With r2SCAN+D3(BJ), we obtain for PtZr2S3Se3 (P3m1) a theoretical density of 5.778 g/cc, an average nearest-neighbor distance of 2.549 Å, a unit-cell parameter a of 3.688 Å, a lattice parameter c of 17.34 Å and an average distance from the Pt site to its 6 nearest neighbors of 2.462 Å. Calculations on cubic TiNi2 (Fd-3m, no. 227) (+0.8% [001] uniaxial strain) with DFT-r2SCAN yield a theoretical density of 7.457 g/cc, an average nearest-neighbor distance of 2.480 Å, a shortest Ni–X distance (X in the first shell) of 2.344 Å, a maximum distance from Ni to its first-shell neighbors of 2.356 Å and a strain averaged over the two transverse directions of -0.248 %. Calculations on rhombohedral CdSnBr6 (R-3, no. 148) with DFT-r2SCAN yield a theoretical density of 4.901 g/cc, an average nearest-neighbor distance of 2.660 Å, a unit-cell parameter a of 6.729 Å, a lattice parameter c of 18.42 Å and an average distance from the Sn site to its 6 nearest neighbors of 2.640 Å. Calculations on orthorhombic CSi5 (Imm2, no. 44) with DFT-r2SCAN yield a theoretical density of 2.586 g/cc, an average nearest-neighbor distance of 2.063 Å, a unit-cell parameter a of 3.555 Å, a cell length b of 10.81 Å, a lattice parameter c of 5.092 Å and an average distance from the C site to its 4 nearest neighbors of 1.976 Å. With DFT-r2SCAN, we obtain for trigonal CaZn2O3 (P31m, no. 157) a theoretical density of 4.489 g/cc, an average nearest-neighbor distance of 2.001 Å, a unit-cell parameter a of 5.930 Å, a lattice parameter c of 5.316 Å and an average distance from the Ca site to its 4 nearest neighbors of 2.200 Å. With DFT-r2SCAN, we obtain for orthorhombic In3GaAl2As6 (Pmm2, no. 25) a theoretical density of 4.981 g/cc, an average nearest-neighbor distance of 2.514 Å, a unit-cell parameter a of 4.158 Å, a cell length b of 12.47 Å, a lattice parameter c of 5.898 Å and an average distance from the As site to its 4 nearest neighbors of 2.551 Å. With DFT-r2SCAN, we obtain for orthorhombic In2Ga2AlP5 (Imm2, no. 44) a theoretical density of 4.092 g/cc, an average nearest-neighbor distance of 2.401 Å, a unit-cell parameter a of 3.977 Å, a cell length b of 19.91 Å, a lattice parameter c of 5.646 Å and a mean interatomic distance between gallium and its 4 nearest neighbouring atoms of 2.382 Å. With DFT-HSE06, we obtain for monoclinic Ag2NaInBr4 (P2/m, no. 10) a theoretical density of 4.934 g/cc, an average nearest-neighbor distance of 2.967 Å, a unit-cell parameter a of 7.447 Å, a cell length b of 4.268 Å, a lattice parameter c of 7.581 Å and a ∠(a, c) of the conventional cell of 109.9 deg. Calculations on trigonal Ti3Nb3Al2C4 (P-3m1, no. 164) with DFT-r2SCAN yield a theoretical density of 5.545 g/cc, an average nearest-neighbor distance of 2.267 Å, a unit-cell parameter a of 3.096 Å, a lattice parameter c of 18.92 Å and an average distance from the Nb site to the atoms in its nearest-neighbour shell of 2.199 Å. With DFT-r2SCAN, we obtain for Pd3Hg (I4/mmm) a theoretical density of 13.39 g/cc, an average nearest-neighbor distance of 2.835 Å, a unit-cell parameter a of 4.011 Å, a lattice parameter c of 8.014 Å and an average distance from the Hg site to its 12 nearest neighbors of 2.835 Å. Calculations on hexagonal BaHOCl (P63mc, no. 186) with DFT-r2SCAN yield a theoretical density of 3.574 g/cc, an average nearest-neighbor distance of 1.898 Å, a unit-cell parameter a of 4.450 Å, a lattice parameter c of 10.28 Å and an average distance from the Cl site to its 13 nearest neighbors of 3.360 Å. With DFT-PBEsol, we obtain for orthorhombic RuRh2Zn (Cmmm, no. 65) a theoretical density of 11.53 g/cc, an average nearest-neighbor distance of 2.663 Å, a unit-cell parameter a of 5.337 Å, a cell length b of 7.504 Å, a lattice parameter c of 2.679 Å and an average distance from the Ru site to its 12 nearest neighbors of 2.667 Å. Calculations on triclinic MgCd3HgO5 (P1, no. 1) with DFT-r2SCAN yield a theoretical density of 6.871 g/cc, an average nearest-neighbor distance of 2.086 Å, a unit-cell parameter a of 5.017 Å, a cell length b of 6.076 Å, a lattice parameter c of 6.122 Å and a mean interatomic distance between cadmium and its 4 nearest neighbouring atoms of 2.196 Å. With DFT-r2SCAN, we obtain for A15 trichromium silicide (biaxially strained by -3.6% in the (001) plane) a theoretical density of 7.171 g/cc, an average nearest-neighbor distance of 2.253 Å, a shortest Si–X distance (X in the first shell) of 2.415 Å, a maximum distance from Si to its first-shell neighbors of 2.527 Å and a strain perpendicular to the (001) plane of 2.030 %. Measurements on unstrained Cr3Si (Pm-3n) find a density of 6.46 g/cm³ (X-ray density). Calculations on tetragonal Sc2VZn (P4/mmm, no. 123) with DFT-r2SCAN (remark: not the ground state; doubtful) yield a theoretical density of 4.660 g/cc, an average nearest-neighbor distance of 2.911 Å, a unit-cell parameter a of 3.077 Å, a lattice parameter c of 7.760 Å and an average distance from the V site to its 12 nearest neighbors of 2.975 Å. With DFT-r2SCAN, we obtain for rhombohedral Ta2Ti3Ir (R-3m, no. 166) a theoretical density of 11.61 g/cc, an average nearest-neighbor distance of 2.711 Å, a unit-cell parameter a of 5.292 Å, a lattice parameter c of 12.34 Å and an average distance from the Ta site to its 16 nearest neighbors of 3.088 Å. Calculations on rhombohedral BePb4S5 (R-3m, no. 166) with DFT-r2SCAN yield a theoretical density of 7.036 g/cc, an average nearest-neighbor distance of 2.833 Å, a unit-cell parameter a of 4.006 Å, a lattice parameter c of 50.86 Å and an average distance from the Be site to its 6 nearest neighbors of 2.589 Å. With DFT-r2SCAN, we obtain for cubic MgCu4Al (F-43m, no. 216) a theoretical density of 6.336 g/cc, an average nearest-neighbor distance of 2.556 Å, a unit-cell parameter a of 6.842 Å and an average distance from the Al site to its 16 nearest neighbors of 2.868 Å. With DFT-r2SCAN, we obtain for monoclinic BePbSn2Te4 (P2/m, no. 10) a theoretical density of 6.664 g/cc, an average nearest-neighbor distance of 2.916 Å, a unit-cell parameter a of 7.459 Å, a cell length b of 4.439 Å, a lattice parameter c of 7.654 Å and a ∠(a, c) of the conventional cell of 108.6 deg. Calculations on ZnAl2HfO6 (R3) with DFT-r2SCAN yield a theoretical density of 6.739 g/cc, an average nearest-neighbor distance of 1.906 Å, a unit-cell parameter a of 5.041 Å, a lattice parameter c of 13.23 Å and an average distance from the Hf site to its 6 nearest neighbors of 2.099 Å. With DFT-r2SCAN, we obtain for orthorhombic Ag2PbS2Te (Imm2, no. 44) a theoretical density of 6.046 g/cc, an average nearest-neighbor distance of 2.585 Å, a unit-cell parameter a of 4.401 Å, a cell length b of 12.68 Å, a lattice parameter c of 6.048 Å and an average distance from the Pb site to its 2 nearest neighbors of 2.530 Å. With DFT-r2SCAN, we obtain for Pd5In (P4/mmm) a theoretical density of 11.36 g/cc, an average nearest-neighbor distance of 2.737 Å, a unit-cell parameter a of 3.295 Å, a lattice parameter c of 8.712 Å and an average distance from the Pd site to its 10 nearest neighbors of 2.773 Å. Calculations on triclinic CaBr2Cl2 (P-1, no. 2) with DFT-r2SCAN yield a theoretical density of 3.025 g/cc, an average nearest-neighbor distance of 2.573 Å, a unit-cell parameter a of 5.636 Å, a cell length b of 7.625 Å, a lattice parameter c of 8.120 Å and a mean Cl NN distance of 2.435 Å. Calculations on rhombohedral MgHgS2 (R3m, no. 160) with DFT-r2SCAN yield a theoretical density of 4.939 g/cc, an average nearest-neighbor distance of 2.480 Å, a unit-cell parameter a of 4.108 Å, a lattice parameter c of 19.95 Å and a minimum pair distance r_min around Hg sites of 2.554 Å.